Calculated properties

Compound; Symmetry; Method; Result
FeP5O15; P21/m; r²SCAN+U+rVV10; "absolute difference between majority- and minority-spin VBM energies 0.09 eV; opposite-spin CBM relative to the overall CBM 5.47 eV"
C2H5AgN2O5; P21/c; r²SCAN+rVV10; "electron effective mass m* along a direction tilted 4° from the reciprocal axis a* 1.8 m_0; m_e*[010] 2.0 m_0; effective electron mass at 4° to the c direction 4.6 m_0"
PtFe4Hf5; P4/mmm; r²SCAN; "minimum Hf–Fe interatomic distance 2.69 angstrom; minimum Hf–Pt interatomic distance 2.84 angstrom"
V4GeC2; R-3m; r²SCAN; "number of electrons in occupied 3d states per V atom 3.9; V 3d-band center vs. E_F (occupied states) -2.48 eV; number of electrons in occupied 4s states per Ge atom 1.5; Ge 4s-band center vs. E_F (occupied states) -9.00 eV; number of electrons in occupied 4p states per Ge atom 2.8; Ge 4p-band center vs. E_F (occupied states) -3.97 eV"
CoCeK2O4; I-4; r²SCAN+U; ΔH_f -2.20 eV per atom
CrTa2B6; P6/mmm; r²SCAN; "Cr spin moment magnitude (with SOC) 2.39 μ_B; net spin magnetic moment including spin–orbit interaction 2.36 μB per formula unit"
K2TaWO6; Fm-3m; r²SCAN+U; "number of electrons in occupied 2p states per O atom 4.9; O 2p-band center vs. E_F (occupied states) -5.20 eV"
ZrHf2Ba3O9; P-3m1; r²SCAN shifted to the HSE06 gap; "absorption threshold for vertical transitions at α = 1 μm⁻¹ 5.23 eV; computed E_onset − E_g 0.24 eV; absorption threshold for vertical transitions at α = 10 μm⁻¹ 5.85 eV; α at 589 nm (direct transitions only) 0.00 per μm; theoretical maximum power conversion efficiency of a 0.5 μm thick solar cell from direct absorption 0.0 %"
SnCuMg3; Pmma; r²SCAN; "number of electrons in occupied 3d states per Cu atom 9.9; Cu 3d-band center vs. E_F (occupied states) -3.30 eV; number of electrons in occupied 5s states per Sn atom 1.8; Sn 5s-band center vs. E_F (occupied states) -7.42 eV; number of electrons in occupied 5p states per Sn atom 3.7; Sn 5p-band center vs. E_F (occupied states) -3.07 eV"
CaFe2Se4O12; P1; r²SCAN+U; "rate of change of the band gap with pressure 10.8 meV/GPa; computed slope of E_g versus the natural logarithm of volume -0.61 eV; computed rate of change of the minimum vertical gap with the natural logarithm of volume -0.56 eV; relative change in magnetic moment per unit volumetric strain, (dM/M)/(dV/V) 0.00; bulk modulus (K) 56.3 GPa"
CsMnP; P4/nmm; HSE; computed minimum direct band gap 1.55 eV
Rh3CoY4; P4/mmm; r²SCAN; "ħω_p 3.36 eV; √⟨v_F²⟩ 5.03 ×10⁵ m/s; figure of merit ρ_0λ 24.6 ×10⁻¹⁶ Ω m²; lowest free-carrier plasma energy 3.08 eV; plasma frequency along the direction where it is highest 3.85 eV; product of bulk resistivity and mean free path (ρ_0λ) along the optimal axis 22.2 ×10⁻¹⁶ Ω m²"
Cd2MgAs2; P-3m1; r²SCAN shifted to the HSE06 gap; "refractive index for 589 nm light polarised normal to the c axis 4.36; n_c(589 nm) 4.74"
BaCaPdAl; R3m; r²SCAN+rVV10; "reflectance (λ = 450 nm) 55 %; reflectance (λ = 550 nm) 64 %; reflectance (λ = 633 nm) 69 %; reflectance (λ = 650 nm) 70 %"
ZnRh2NiBa4; P-6m2; r²SCAN+rVV10; "absolute value of the nuclear quadrupole coupling constant of zinc 24.4 MHz; highest nuclear quadrupole resonance frequency of zinc 7.32 MHz"
Hf2Ta4Ge3C3; C2/c; r²SCAN; "average partial charge on hafnium by Bader partitioning 1.73 e; average partial charge on tantalum by Bader partitioning 1.45 e; average partial charge on germanium by Bader partitioning -1.03 e; average partial charge on carbon by Bader partitioning -2.06 e"
NiP3O9; P-1; r²SCAN+U; magnetic moment per atom 0.00 Bohr magnetons per atom
Pd2IrSr8; C2/m; r²SCAN+rVV10; "number of electrons in occupied 5d states per Ir atom 9.0; Ir 5d-band center vs. E_F (occupied states) -1.76 eV; number of electrons in occupied 4d states per Pd atom 9.7; Pd 4d-band center vs. E_F (occupied states) -2.62 eV"
CrF5; C2/c; r²SCAN+U+rVV10; "mean Cr Bader volume 5.8 Å3; mean F Bader volume 13.1 Å3"
TcCuTlF6; P312; r²SCAN; electron effective mass in the ab plane 14 m_0
low-temperature Li3AsO4; -; r²SCAN; "rate of change of the band gap with pressure 51.4 meV/GPa; computed slope of E_g versus the natural logarithm of volume -3.66 eV; computed rate of change of the minimum vertical gap with the natural logarithm of volume -3.91 eV; bulk modulus (K) 71.2 GPa"
AlInZnTe2Se2; P1; r²SCAN+rVV10; average electron effective mass 0.27 m_0
MoCl4; P-31m; r²SCAN+U+rVV10; minimum Mo–Cl interatomic distance 2.26 angstrom
TlSrFe2Br8; P1; r²SCAN+U+rVV10; ΔH_f -1.12 eV per atom